First-principles data

compound, space group, case, theory, binding energy of one added O atom [eV], volume that one added O atom takes up [Å³], change of the cell's net moment with one O atom added [μB]
Ruddlesden-Popper Ba2SnO4, I4/mmm, O_i, r²SCAN, -0.68, 10.9, 0.00